CdHgZn3Te5 (Imm2) | AM05 (remark: doubtful: it includes the strain energy of another functional's geometry) | formation energy: -0.35 eV per atom
KRuO3 (P2_1/m, monoclinic) | PBEsol (remark: doubtful) | formation energy: -1.25 eV per atom
V6Zn2C (I4/mmm, tetragonal) | vdW-DF3-opt1 | formation energy: -0.14 eV per atom
Hg2BeSSe2 (P3m1) | PET-MAD-S 1.6 (machine-learned potential) | formation energy: -0.39 eV per atom
Ba2SiGeO6 (P2_1, monoclinic) | MACE-MPA-0 (machine-learned potential) | formation energy: -2.78 eV per atom
ZnAt2 (I-42d, tetragonal) | PBEsol+SOC (remark: doubtful: it includes the strain energy of another functional's geometry) | formation energy: -0.25 eV per atom
CsGeSbCl6 (P312, trigonal) | LDA | formation energy: -1.26 eV per atom
CaPd2AgZn2 (P-3m1, trigonal) | r2SCAN+rVV10 | formation energy: -0.44 eV per atom